Nb2TaMo2W4 (space group C2/m) was studied in r2SCAN, where its density equals 14.54 g/cm³, its mean distance to the nearest neighbour equals 2.751 Å, its lattice constant a equals 13.18 Å, its lattice constant b equals 4.527 Å, its lattice constant c equals 5.316 Å and its β of the conventional cell equals 111.2 °.

Pd₃TeSe₃ (space group Cm, #8) was studied in r2SCAN, where its density equals 7.796 g/cm³, its mean distance to the nearest neighbour equals 2.580 Å, its lattice constant a equals 12.97 Å, its lattice constant b equals 3.952 Å, its lattice constant c equals 6.524 Å and its β of the conventional cell equals 119.4 °.

Mg5InGa2 (space group C222) was studied in PBEsol, where its density equals 3.803 g/cm³, its mean distance to the nearest neighbour equals 3.025 Å, its lattice constant a equals 6.078 Å, its lattice constant b equals 8.811 Å, its lattice constant c equals 6.129 Å and its mean distance from In to its 12 nearest neighbours equals 3.082 Å.

Within r2SCAN, Ti5Al (space group Cmmm) is found to have a density of 4.375 g/cm³, a mean distance to the nearest neighbour of 2.868 Å, a lattice constant a of 4.070 Å, a lattice constant b of 12.26 Å, a lattice constant c of 4.053 Å and a mean distance from Ti to its 8 nearest neighbours of 2.871 Å.

Within HSE06, K2PtCl6-type Rb₂TiCl₆ is found to have a density of 2.751 g/cm³, a mean distance to the nearest neighbour of 2.618 Å, a lattice constant a of 10.14 Å and a mean distance from Cl to its nearest neighbour of 2.340 Å. When Rb2TiCl6 (Fm-3m) is measured, the density is 2.92 g/cm³ (298 K) and a = 9.94 Å (K2PtCl6 type (J1_1)).

Within r2SCAN, Zr2MoWSi2 (space group C2/m) is found to have a density of 8.320 g/cm³, a mean distance to the nearest neighbour of 2.689 Å, a mean distance from Mo to its 8 nearest neighbours of 2.688 Å and a mean distance from W to its 8 nearest neighbours of 2.667 Å.

Within r2SCAN, Ba₂NbSnO₆ (space group Fm3̄m, #225) is found to have a density of 6.469 g/cm³, a mean distance to the nearest neighbour of 2.214 Å, a lattice constant a of 8.424 Å, a mean distance from Sn to its 6 nearest neighbours of 2.217 Å and a mean distance from Nb to its 6 nearest neighbours of 1.995 Å.

YZrTiNi₉ (space group R3m, #160) was studied in r2SCAN, where its density equals 8.048 g/cm³, its mean distance to the nearest neighbour equals 2.465 Å, its lattice constant a equals 4.800 Å, its lattice constant c equals 23.46 Å, its mean distance from Zr to its 16 nearest neighbours equals 2.868 Å and its mean distance from Ti to its 16 nearest neighbours equals 2.860 Å.

K₂Ir₂Te₃Se (space group Cm, #8) was studied in r2SCAN, where its density equals 7.138 g/cm³, its mean distance to the nearest neighbour equals 2.812 Å, its lattice constant a equals 15.24 Å, its lattice constant b equals 4.064 Å, its lattice constant c equals 7.024 Å and its β of the conventional cell equals 98.62 °.

Within HSE06, Cd₃Zn₃Te₂S₂Se₂ (space group Cm, #8) is found to have a density of 5.239 g/cm³, a mean distance to the nearest neighbour of 2.493 Å, a lattice constant a of 18.37 Å, a lattice constant b of 4.216 Å, a lattice constant c of 8.520 Å and a β of the conventional cell of 103.8 °.

Ta₄CrMn (space group Amm2, #38) was studied in r2SCAN, where its density equals 14.68 g/cm³, its mean distance to the nearest neighbour equals 2.648 Å, its lattice constant a equals 3.126 Å, its lattice constant b equals 4.515 Å, its lattice constant c equals 13.31 Å and its mean distance from Cr to its 8 nearest neighbours equals 2.711 Å.

Mg₂AlGa₃O₈ (space group Cm, #8) was studied in r2SCAN, where its density equals 4.888 g/cm³, its mean distance to the nearest neighbour equals 1.908 Å, its lattice constant a equals 10.08 Å, its lattice constant b equals 5.838 Å, its lattice constant c equals 5.838 Å and its β of the conventional cell equals 125.3 °.